First-principles data

At the r²SCAN level, Hf₂TaNbC₄ (space group C2/m) (-3% biaxial strain in the (001) plane) shows a volume of 11.2 Å³ per atom.
At the vdW-DF-cx level, HfVN₂ (space group P-6m2) (remark: doubtful: it includes the strain energy of another functional's geometry) shows a formation energy of -1.66 eV per atom.
According to PET-OMat-S (machine-learned potential), In₃PAs₂ (space group Imm2) has a shear modulus (Hill average) of 27.67 GPa and a Young's modulus (Hill average) of 70.30 GPa.
At the GGA-PBE level, VCo₂NiSi₂ (space group Pmc2₁) shows a magnetic moment of 0.32 μB per atom.
According to GGA-PBE, β-CuCl (-0.8% uniaxial strain along [1-100]) has a mean transverse strain of 0.302 %.
According to PBE0@PBE, a sheet of W2S3Se (+0.5% uniaxial strain along a shortest lattice vector) has a computed smallest direct gap of 3.072 eV.
According to PET-OMAD-S+D3(BJ) (machine-learned potential), ZnSnN₂ (space group R3m) has a volume of 13.2 Å³ per atom.
At the AM05 level, CoNiSi₄ (space group P4/mmm) (-1.5% uniaxial strain along [001]) shows a computed band gap of 0.00 eV.